## SrNbV2O8 (space group P-3m1)
r2SCAN+U results
unscreened free-electron (Drude) plasma energy: 1.45 eV
lowest principal unscreened plasma frequency: 0.30 eV
lowest plasmon energy: 1.33 eV
width of the transparent region above the plasmon frequency: 2.41 eV
total solar absorptance of an opaque surface: 81 %
T_lum (film thickness 10 nm): 94 %

## cubic YMgRhPd (space group F4̄3m)
DFT-r2SCAN results
unscreened free-electron (Drude) plasma energy: 4.60 eV
lowest plasmon energy: 12.67 eV
−ε′/ε″ (633 nm): 0.75
total solar absorptance of an opaque surface: 35 %
T_lum (film thickness 10 nm): 38 %
avg. Im ε_inter for λ from 800 to 2500 nm: 32

## orthorhombic Sr₂PdAuIn₄ (space group Amm2)
DFT-r2SCAN results
unscreened free-electron (Drude) plasma energy: 4.26 eV
lowest principal unscreened plasma frequency: 3.88 eV
lowest plasmon energy: 10.91 eV
−ε′/ε″ (633 nm): 0.00
total solar absorptance of an opaque surface: 39 %
T_lum (film thickness 10 nm): 24 %

## MnAg2Zn4 (space group Cmmm)
DFT-r2SCAN results
unscreened free-electron (Drude) plasma energy: 7.04 eV
lowest principal unscreened plasma frequency: 6.98 eV
lowest plasmon energy: 10.96 eV
−ε′/ε″ (633 nm): 0.47
total solar absorptance of an opaque surface: 27 %
T_lum (film thickness 10 nm): 20 %

## tetragonal Mg₂ZrSn (space group P4/mmm)
DFT-r2SCAN results
unscreened free-electron (Drude) plasma energy: 4.03 eV
lowest principal unscreened plasma frequency: 3.56 eV
lowest plasmon energy: 14.00 eV
total solar absorptance of an opaque surface: 47 %
T_lum (film thickness 10 nm): 31 %
spectral width of the indefinite-permittivity range: 0.00 eV

## rhombohedral Zr₃N (space group R3̄c)
DFT-r2SCAN results
unscreened free-electron (Drude) plasma energy: 3.06 eV
lowest principal unscreened plasma frequency: 2.73 eV
lowest plasmon energy: 13.67 eV
total solar absorptance of an opaque surface: 46 %
T_lum (film thickness 10 nm): 24 %
spectral width of the indefinite-permittivity range: 0.00 eV

## orthorhombic Y₂RuPtAl₄ (space group Amm2)
DFT-r2SCAN results
unscreened free-electron (Drude) plasma energy: 3.63 eV
lowest principal unscreened plasma frequency: 3.14 eV
lowest plasmon energy: 15.68 eV
−ε′/ε″ (633 nm): 0.10
total solar absorptance of an opaque surface: 43 %
T_lum (film thickness 10 nm): 28 %

## monoclinic La₂Ru₂In (space group C2/c)
DFT-r2SCAN results
unscreened free-electron (Drude) plasma energy: 2.29 eV
lowest principal unscreened plasma frequency: 1.60 eV
lowest plasmon energy: 10.68 eV
total solar absorptance of an opaque surface: 44 %
T_lum (film thickness 10 nm): 18 %
spectral width of the indefinite-permittivity range: 0.00 eV

## trigonal BaGa₂Ge₂ (space group P3̄m1)
DFT-r2SCAN results
unscreened free-electron (Drude) plasma energy: 2.39 eV
lowest principal unscreened plasma frequency: 1.77 eV
lowest plasmon energy: 12.37 eV
total solar absorptance of an opaque surface: 54 %
T_lum (film thickness 10 nm): 26 %
spectral width of the indefinite-permittivity range: 0.00 eV

## tetragonal CaNb₂Ga₄ (space group I4/mmm)
DFT-r2SCAN results
unscreened free-electron (Drude) plasma energy: 4.10 eV
lowest principal unscreened plasma frequency: 3.73 eV
lowest plasmon energy: 16.04 eV
total solar absorptance of an opaque surface: 47 %
T_lum (film thickness 10 nm): 27 %
spectral width of the indefinite-permittivity range: 0.00 eV

## orthorhombic La₆CuIn₅ (space group Cmmm)
DFT-r2SCAN results
unscreened free-electron (Drude) plasma energy: 2.38 eV
lowest principal unscreened plasma frequency: 2.29 eV
lowest plasmon energy: 11.46 eV
−ε′/ε″ (633 nm): 0.06
total solar absorptance of an opaque surface: 41 %
T_lum (film thickness 10 nm): 22 %

## monoclinic Sr₃CaPd (space group C2/m)
DFT-r2SCAN results
unscreened free-electron (Drude) plasma energy: 2.24 eV
lowest principal unscreened plasma frequency: 1.91 eV
lowest plasmon energy: 4.92 eV
width of the transparent region above the plasmon frequency: 0.00 eV
−ε′/ε″ (633 nm): 1.4
total solar absorptance of an opaque surface: 34 %

## monoclinic Sc₅Te₆ (space group C2/m)
r2SCAN+rVV10 results
unscreened free-electron (Drude) plasma energy: 3.50 eV
lowest principal unscreened plasma frequency: 3.22 eV
lowest plasmon energy: 17.01 eV
total solar absorptance of an opaque surface: 63 %
T_lum (film thickness 10 nm): 55 %
spectral width of the indefinite-permittivity range: 0.00 eV

## tetragonal YTe₂ (space group P4/nmm)
r2SCAN+rVV10 results
unscreened free-electron (Drude) plasma energy: 5.00 eV
lowest principal unscreened plasma frequency: 0.26 eV
lowest plasmon energy: 16.41 eV
total solar absorptance of an opaque surface: 53 %
T_lum (film thickness 10 nm): 60 %
spectral width of the indefinite-permittivity range: 1.20 eV

## orthorhombic Ca₂LaRhPt₂Pb₃ (space group Amm2)
DFT-r2SCAN results
unscreened free-electron (Drude) plasma energy: 3.04 eV
lowest principal unscreened plasma frequency: 2.84 eV
lowest plasmon energy: 13.09 eV
total solar absorptance of an opaque surface: 47 %
T_lum (film thickness 10 nm): 24 %
spectral width of the indefinite-permittivity range: 0.00 eV

## monoclinic ZrTi₂TaN₄ (space group P2/m)
DFT-r2SCAN results
unscreened free-electron (Drude) plasma energy: 7.92 eV
lowest principal unscreened plasma frequency: 7.82 eV
lowest plasmon energy: 15.62 eV
−ε′/ε″ (633 nm): 4.4
total solar absorptance of an opaque surface: 16 %
T_lum (film thickness 10 nm): 57 %